Computed values

MACE-MPA-0 (machine-learned potential) run on WVSi₄ (C2/m, no. 12) finished: lowest optical phonon frequency at Γ (imaginary shown as negative) = 163.9 1/cm
GGA-PBE run on NiCo₂Fe₃ (P4/mmm, no. 123) finished: lowest optical phonon frequency at Γ (imaginary shown as negative) = 137.3 1/cm